Compound & Symmetry & System & Functional & Result \\
\hline
ordered In$_{0.75}$Al$_{0.25}$As & P$\bar{4}$3m, #215 & W interstitial, alloy with ordered site occupancies & DD-RSH-CAM & r$_{min}$(W–Al), charge state q = +3 2.76 Å; r$_{min}$(W–As), charge state q = +2 2.52 Å; r$_{min}$(W–As), charge state q = +1 2.51 Å; r$_{min}$(W–Al), charge state q = 0 2.58 Å \\
zincblende AlP & - & W interstitial & DD-RSH-CAM & r$_{min}$(W–Al), charge state q = +3 2.63 Å; r$_{min}$(W–Al), charge state q = +2 2.53 Å; r$_{min}$(W–Al), charge state q = 0 2.50 Å \\